Calculated properties

[r2SCAN] GaMg9Sn2 (P4/mmm, tetragonal), point defect In_Sn, 1 out of 8: substitutional energy = 0.18 eV
[r2SCAN] Al2C5Hf2Ti2 (R-3m, rhombohedral), point defect B_C (5-fold site), 1 out of 15: substitutional energy = 1.82 eV
[HSE06] α-cristobalite O2Si (P4_12_12, tetragonal), point defect Pd_Si, 1 out of 8: substitutional energy = 11.09 eV
[HSE06] AsGa2In3P4 (I-4m2, tetragonal), point defect Zn_In (next to 2 As and 2 P), 1 out of 9 (remark: doubtful: it includes the strain energy of another functional's geometry): substitutional energy = 0.79 eV